First-principles data

VAg5 (space group P2/m), P = 6 GPa by SOGGA => net magnetization 0.00 μB per atom
tetrataenite (NiFe) by hybrid DFT (HSE06) => net magnetization 1.84 μB per atom; vs observed: Fe0.5Ni0.5 (alloy, Fm-3m): saturation moment per atom = 1.56 μB (single crystal, 300 K, disordered, volume magnetization)